## InMnI3(110) surface (C2/m), 8.5 Å slab
DFT (r2SCAN) results
remark: not the ground state
ionization potential: 5.98 eV